Calculated properties

[PBE] CdMnTe2 [R3m] (remark: not the ground state): magnetization M = 1.25 μB per atom
[HSE06] zircon terbium vanadate: magnetization M = 1.00 μB per atom
[LDA] MnNiO2 [P4/mmm] (remark: not the ground state): magnetization M = 1.34 μB per atom
[PBE+rVV10L+U] CrGeTe3 [R-3], two-dimensional (2D) nanosheet, 2 layers: magnetization M = 0.60 μB per atom
[PBE] bcc iron(001) surface, 5.7 Å film: magnetization M = 2.74 μB per atom
[r²SCAN] D03 Fe3Ga(110) surface, 6.0 Å film: magnetization M = 1.94 μB per atom
[PBE] Au4MnSc(010) surface [C2/m], 7.2 Å film: magnetization M = 0.71 μB per atom
[PBE] CoMnPd2(110) surface [Pmmm], 4.4 Å film: magnetization M = 1.67 μB per atom
[PBEsol] L10 iron platinum(101) surface [P4/mmm], 4.4 Å film: magnetization M = 1.80 μB per atom
[PBE+rVV10L] FeAl [Pm-3m]: magnetization M = 0.35 μB per atom
[PW91] Co2Fe, slab cut parallel to the (0001) plane, about 12 Å thick ({111} on the underlying cubic axes), with Ir for the outermost Co: magnetization M = 1.33 μB per atom
[PBE] fcc nickel(111) surface, 8.0 Å film: magnetization M = 0.67 μB per atom
[PBE] hcp cobalt(10-10) surface [P6_3/mmc], 6.5 Å film: magnetization M = 1.71 μB per atom
[PBEsol] Cr2SeTe [P4mm]: magnetization M = 0.19 μB per atom
[optB88-vdW] O4TiV [Pc]: magnetization M = 0.17 μB per atom
[PBE] BaMnGe [P4/nmm], (100) surface, 3.9 Å film (remark: doubtful: this method may have relaxed the cell to another structure than the given one): magnetization M = 0.90 μB per atom
[PBEsol] CoFePt2 [P4mm]: magnetization M = 1.27 μB per atom
[WC] lithium cobalt phosphate(100) surface [I-4], 7.1 Å film: magnetization M = 0.43 μB per atom
[vdW-DF-cx] L12 FeNi3(111) surface, 6.1 Å film: magnetization M = 1.26 μB per atom
[PBEsol] B2FeNi(010) surface [Amm2], 8.6 Å film: magnetization M = 0.25 μB per atom
[r²SCAN] iron selenide(11-20) surface [P6_3/mmc], 5.6 Å film: magnetization M = 1.32 μB per atom
[WC] AlCo2Cu, slab cut parallel to the (001) plane, about 8 Å thick (on the ordered crystal's own axes), with In for the outermost Al: magnetization M = 0.61 μB per atom
[PBEsol] CoNiCu2 [I-4m2], (100) surface, 7.1 Å film: magnetization M = 0.55 μB per atom
[PBEsol] CsCl-type CoSi [Pm-3m]: magnetization M = 0.27 μB per atom
[PBEsol] manganese selenide(10-10) surface [P6_3/mmc], 6.5 Å film (remark: not the ground state): magnetization M = 2.01 μB per atom
[PBE] FeCoB [Fmmm], (110) surface, 7.1 Å film: magnetization M = 1.06 μB per atom
[PBEsol] CoMnNi6 [P4/mmm]: magnetization M = 1.09 μB per atom
[r²SCAN] CoRu3(001) surface [C2/m], 9.1 Å film: magnetization M = 0.61 μB per atom
[LDA] Heusler MnNi2Sn: magnetization M = 1.01 μB per atom; vs experiment: saturation moment per atom = 1.05 μB (L21, spontaneous magnetisation at 4.2 or 5 K)
[PBE] Fe4SeTe3 [Fmm2]: magnetization M = 0.96 μB per atom
[LDA] Co2Fe3, slab cut parallel to the (0001) plane, about 8 Å thick ({111} on the underlying cubic axes), with Pd for the outermost Co: magnetization M = 2.00 μB per atom
[PBE] CoCrSi2(100) surface [P2_1], 13.7 Å film: magnetization M = 0.18 μB per atom